Calculated properties

compound & space group & system & theory & remark & formation energy [eV/atom] & lab value \\
\hline
BaSrSn2Zn2Sb4 & Cm & - & LDA & - & -0.42 & - \\
BaSbO3 & C2/m & - & r2SCAN & - & -2.27 & - \\
ZrTi2GeO8 & Cmm2 & - & r2SCAN & - & -2.98 & - \\
ordered BaSn0.25Si0.5Ge2.25 & Cm & - & HSE06 & doubtful: it includes the strain energy of another functional's geometry & -0.26 & - \\
AlNaPo2 & I4/mcm & - & HSE06 & doubtful: it includes the strain energy of another functional's geometry & -0.61 & - \\
Mo3Ta2S10 & Cm & nanosheet, 1L & rev-vdW-DF2 & doubtful: it includes the strain energy of another functional's geometry & -1.08 & - \\
Pt3TeSe5 & R3 & - & LDA & doubtful: it includes the strain energy of another functional's geometry & -0.40 & - \\
Al2Ru & Fddd & - & HSE06 & - & -0.89 & - \\
Ni3PtCo2 & Amm2 & - & PET-OMat-S (machine-learned potential) & - & -0.01 & - \\
MnNa2Br2Cl2 & Pmm2 & - & PBEsol & - & -1.41 & - \\
Pt2PdF9 & P321 & - & r²SCAN-L & doubtful: it includes the strain energy of another functional's geometry & -1.28 & - \\
Al2ScB3N6 & Cm & - & PBEsol & - & -1.05 & - \\
BaSr2Zn & P4/mmm & - & r2SCAN & - & -0.07 & - \\
TiTaNiAu & P4mm & - & LDA & doubtful: it includes the strain energy of another functional's geometry & -0.35 & - \\
Au3InGaSb & P21/m & - & r²SCAN+D3(BJ) & doubtful: it includes the strain energy of another functional's geometry & -0.13 & - \\
Ru3NbGe2 & P4/mmm & - & PET-OMAD-S (machine-learned potential) & - & -0.30 & - \\
Y2Ni2Ga & Immm & - & HSE06 & doubtful: it includes the strain energy of another functional's geometry & -0.60 & - \\
Nb2O5 (niobium pentoxide) & C2/m & - & WC & doubtful: it includes the strain energy of another functional's geometry & -2.65 & Nb2O5 (phase not stated): formation enthalpy = -462.96 kcal/mol (298 K) \\
ZrPt8 & I4/mmm & - & PBEsol & - & -0.51 & - \\
ordered BeHg0.5Zn0.5Se0.5Te1.5 & Pmm2 & - & r2SCAN & - & -0.46 & - \\
In3Sc2YN6 & Cm & - & SevenNet-0 (machine-learned potential) & - & -0.81 & - \\
Ge2BiSbSe5 & Cm & - & r2SCAN & - & -0.23 & - \\
SnNiPtSc & F-43m & - & r2SCAN & - & -0.74 & - \\
MgCdZn2Se4 & Cm & - & PET-OMat-S (machine-learned potential) & - & -0.81 & - \\
Ga6Cu2As3PTe4 & Fmm2 & - & LDA & doubtful: it includes the strain energy of another functional's geometry & -0.22 & - \\
AgAuMg2 & Fm-3m & - & r2SCAN & - & -0.43 & - \\
Sc2GaF9 & P-3m1 & - & LDA & doubtful: it includes the strain energy of another functional's geometry & -3.71 & - \\
CuNiYSi2 & I-4m2 & - & r²SCAN-L & doubtful: it includes the strain energy of another functional's geometry & -0.68 & - \\
Al6Ga2N7P & P3m1 & - & optPBE-vdW & doubtful: it includes the strain energy of another functional's geometry & -1.15 & - \\
In4BiLa3O12 & Pm & - & PBEsol & - & -2.33 & - \\
GaCuAu4 & Cmmm & - & r²SCAN+D3(BJ)-ATM & - & -0.08 & - \\
Cu6Au5Pt & Immm & - & r2SCAN & - & -0.09 & - \\